Computed values

Crystal  Space group  Case  Functional  Remark  Result
monoclinic Sc$_{3}$SiSe$_{2}$  C2/m  chemically ordered, C2/m  MACE-MPA-0 (machine-learned potential)  -  transverse wave speed c$_{T}$ in a polycrystalline solid 3.485 km s⁻¹; Debye characteristic temperature from elastic data 417.5 K
orthorhombic Ru$_{3}$Pt  Imm2  at the lattice parameters of Ru$_{3}$Ni  SevenNet-0 (machine-learned potential)  -  compression modulus 438 GPa
Pb2CdZnSe4  Pmmm  -  WC  -  D(E) averaged from about 0.2 eV below to about 0.2 eV above E$_{F}$ 0.208 states/eV per atom
tetragonal Rb$_{2}$AuBr$_{7}$  I4/mmm  -  MS-PBEl  -  electron band mass 0.48 m_0
WMo2ReS8  -  isolated sheet, uniaxially strained by +1% along a shortest lattice vector  r2SCAN  -  in-plane lateral strain -0.322 %
cubic TaNi$_{3}$  Pm$\bar{3}$m  -  MS2  -  calculated VBM–CBM gap 0.0 eV
tetragonal WAg$_{5}$Zn$_{4}$  P4/mmm  -  PBEsol  without LO-TO splitting  highest phonon wavenumber at q = 0 (without LO–TO splitting) 184 cm⁻¹
NbWMoSe6  Cm  -  HSE06+D3(BJ)  -  volume per atom 19 Å³/atom